Crystal & Symmetry & Theory & Calculated band gap [eV] \\
\hline
Ag2HgSnTe2Se2 & C2 & HSE06 & 0.5 \\
3R-MoS2 & R3m & HSE06 & 1.4 \\
Cs2LiLa(BO3)2 & Pbcm & HSE06 & 6.1 \\
Y2GeO5 & C2/c & HSE06 & 5.9 \\